First-principles data

Calculations on the band of the O-H stretch of hydrogen-bonded OH bonded to Si (one mode per cell) at the reacting site after the step O-SiMe3* + HfCl4 → O-HfCl3* + SiMe3Cl (earlier: SiMe3(NMe2) binds at O-H and loses NMe2 as HNMe2) on OH-terminated α-cristobalite SiO<sub>2</sub>(101) with 4.9 single Si-OH groups per nm² (A<sub>cell</sub> = 1.6 nm²) with r²SCAN+rVV10 (remark: such values missed their lab check in r2SCAN+rVV10; the product may have lower forms) yield a harmonic vibrational wavenumber ν̃ of 3635 cm-1 and a harmonic wavenumber after deuteration (H → D) of 2648 cm-1. Calculations on the etch step F2(g) → F (on the site's neighbour Si) + F (on the site's own Si), with the surface's Si-Si (the named bond) parted (the first reaction of F2 near the Si-Si chain bond of (*Si)(*SiH)2SiH) on H-terminated Si(110) (one H per surface Si atom) (1.25 nm² slab model) with r²SCAN+rVV10 (remark: not checked against measurements; a state is metallic, and so sensitive to the k-mesh; a state may be no true minimum; a structure isn't fully relaxed) yield an adsorption energy of the pre-reaction complex (negative if exothermic) of -0.12 eV. Calculations on ZnO (space group P63mc) doped with 1.2×10²¹ cm⁻³ Ge (2.78% of the Zn sublattice) (neutral dopants in a periodic supercell, lattice constants fixed at the undoped r2SCAN values, 3m site symmetry, without SOC) with r2SCAN (remark: not checked against measurements; another form is close in energy, and other methods may prefer it) yield a M<sub>rms</sub>·V<sub>cell</sub> for dopant scattering of electrons (q = 0.60 Å⁻¹, states 1.05 eV from E<sub>c</sub>) of 110 eV Å³. With r²SCAN with half a core hole, we obtain for an O atom (neighbours Ga at 1.98 Å (which has 4 O), Zn at 2.11 Å (4 O), In at 2.12 Å (5 O), Ga at 2.22 Å (5 O); 2.39 Å from the defect) at an O vacancy (charge 0; the missing O was bonded to 3 In and 1 Ga; nearest metals In at 1.5 Å, Ga at 1.8 Å, In at 2.3 Å, In at 2.4 Å and Zn at 3.0 Å) in amorphous In-Ga-Zn-O (In:Ga:Zn = 3:1:2) (broadened by 1 eV, energy scale aligned to the experimental peak of ZnO) (remark: not checked against measurements; a learned potential made the glass; it may ionize in a larger cell) a maximum cross-section σ<sub>max</sub> of the 1st of 3 O K-edge absorption peaks of 0.95 Mb, an O K-edge absorption cross section at the 2nd of 3 peaks of 0.93 Mb and an O K-edge XANES peak cross-section (peak 3 of 3) of 0.57 Mb. With rev-vdW-DF2, we obtain for HCHO on Rh(111) with 3.0 preadsorbed CH<sub>2</sub>CHCH<sub>2</sub> per nm² (lateral cell area: 1.01 nm²) a q<sub>Bader</sub>(ads) of -0.51 e, a work function change upon adsorption, ΔΦ of 0.06 eV and a highest harmonic vibrational frequency of the adsorbate of 2934 cm-1. Calculations on the reaction Al(CH<sub>3</sub>)<sub>2</sub>Cl<sub>2</sub>* → Al(CH<sub>3</sub>)<sub>2</sub>Cl* + Cl* on Al-terminated D023-ZrAl<sub>3</sub>(110) with rev-vdW-DF2 yield an Al-Cl separation at the saddle point for the dissociating bond of 2.52 angstrom, an absolute value of the transition-state imaginary frequency, frozen slab of 68 cm-1, a Bader charge on the adsorbate in the transition state (net) of -1.01 e and an E<sub>ZPE</sub>(TS) − E<sub>ZPE</sub>(IS) of -0.01 eV. Calculations on the complex formed by an interstitial hydrogen atom and oxygen on the carbon site in 4H-silicon carbide [No. 186] (4H host, defect of charge -1 at the C site having 4 Si atoms 1.89 Å away) with r2SCAN yield a mean Bader charge per atom for 2 C atoms lying 3.5 Å from the defect center of -2.74 e and a QTAIM charge of a single C atom 3.6 Å away from the defect centre of -2.76 e. Calculations on an Sb-for-Si substitution at a Si dangling bond with three N back-bonds near the interface of Si<sub>3</sub>N<sub>4</sub> on polar Al<sub>0.25</sub>Ga<sub>0.75</sub>N surfaces (interface 2 between Al<sub>0.25</sub>Ga<sub>0.75</sub>N (N face, (000-1)) and amorphous Si<sub>3</sub>N<sub>4</sub>, 5.1 Å into the Si<sub>3</sub>N<sub>4</sub>) with HSE06 (remark: one site in one model; its depth differs with its charge) yield a net spin moment of the cell at charge 0 of 0.00 μB, a closest-neighbor bond length of the Sb atom, to N, charge state 0 of 1.980 angstrom and an IAO charge on the antimony atom (q = 0) of 1.28 e. With r²SCAN+rVV10, we obtain for a free-standing (011) slab of polar orthorhombic (Pca21) Hf<sub>0.5</sub>Zr<sub>0.5</sub>O<sub>2</sub> with 8 cation layers (spontaneous polarization along c, Hf and Zr on alternating atomic planes, 1 F⁻ per 37 Å² added at the positive surface with an equal number of O exchanged for F at the negative one) (remark: not checked against measurements; the bare film is only metastable) an energy change relative to the clean slab per surface charge pair added, with HF uptake and H<sub>2</sub>O release (negative if favourable) of -3.985 eV and a Δ(E<sub>vac</sub> − E<sub>VBM</sub>) relative to the bare film (bulk VBM, mean of the two faces) of 1.36 eV. Calculations on the band of the Ge-Cl stretch of Cl bonded to Ge (2 modes per cell) at the reacting site after the step MoO2Cl* → MoO2* + Cl* (earlier: MoO2Cl2 dissociates at its bond to Cl) on clean germanium (100) surface with p(2×2) dimer buckling (A<sub>cell</sub> = 1.3 nm²) with r²SCAN+rVV10 (remark: not checked against measurements; the product may have lower forms) yield an absolute IR intensity A per cell (E-field perpendicular to the surface) of 23 km/mol. Calculations on an O atom (bonded to 2 In, 1 Ga and 1 Zn at 1.87 to 2.26 Å) in amorphous In-Ga-Zn-O (In:Ga:Zn = 10:1:1) (quenched structure 7, no defects) with r2SCAN (remark: such values missed their lab check; a learned potential made the glass) yield a nuclear quadrupole coupling constant C_Q of ¹⁷O of -1.18 MHz and an asymmetry parameter η of the electric field gradient tensor of 0.78. With HSE06, we obtain for iron substituting for gallium together with added hydrogen near the amorphous HfO<sub>2</sub>/amorphous InGaZnO<sub>4</sub> interface (2.9 Å from interface 1 on the amorphous InGaZnO<sub>4</sub> side) (remark: one site in one model; this method missed its lab check) an isotropic hyperfine coupling constant A<sub>iso</sub> of the 57Fe nucleus with the most spin density, charge state +1 of -22.1 MHz. With PBEsol on rescaled r²SCAN geometries, we obtain for an unsupported (10-11) film with a thickness of 1.13 nm, made of TaSi<sub>2</sub> (tantalum disilicide) [No. 180] (29 atomic planes, both surfaces truncated at the Si plane 0.67 Å above the next Si plane) (remark: not checked against measurements) an energy per atom relative to the bulk crystal at 0 K (excess atoms referenced to diamond-structure Si) of 0.346 eV per atom and a 0 K surface excess energy per nominal area with a diamond-cubic silicon reservoir for off-stoichiometric atoms of 2.18 J m-2. With HSE06-D3(BJ)//r²SCAN+rVV10, we obtain for the reaction O-H* + Ti(OiPr)4 → O-Ti(OiPr)3* + iPrOH (first ligand exchange) on hydroxylated monoclinic ZrO2(-111), with 4.5 bridging OH per nm² (1.33 nm² cell) a calculated energy gap of the unreacted thin slab including surface states of 5.54 eV, an E<sub>HOMO</sub> − E<sub>vac</sub> of the slab before the reaction step of -7.23 eV, a slab ε<sub>LUMO</sub> referenced to the vacuum level (before reaction) of -1.69 eV, a calculated HOMO–LUMO gap of the thin slab at the TS (including surface states) of 4.68 eV, a calculated energy gap of the reacted thin slab including surface states once any gaseous product has left of 5.39 eV and a slab HOMO energy vs. vacuum after reaction (any gas-phase product removed) of -6.80 eV. With r²SCAN+rVV10, we obtain for tetragonal P42/nmc Hf<sub>0.5</sub>Zr<sub>0.5</sub>O<sub>2</sub> co-doped with Ta on 12.5% of cation sites and N on 6.25% of anion sites (stress-free, Hf<sub>14</sub>Zr<sub>14</sub>Ta<sub>4</sub>O<sub>60</sub>N<sub>4</sub> SQS supercell, one configuration) an O effective coordination number of 3.2, a mean bond length of oxygen atoms of 2.129 angstrom, a N effective coordination number of 3.0 and a mean bond length of nitrogen atoms of 2.056 angstrom. With RPBE on rescaled rev-vdW-DF2 geometries, we obtain for Ti_Ta in ε-TaN(10-11) (N termination, site depth 3.3 Å) (remark: the same calculation in rev-vdW-DF2 missed its lab check on pure metals) a substitution energy of Ti for Ta relative to bulk Ti and bulk Ta of -0.70 eV.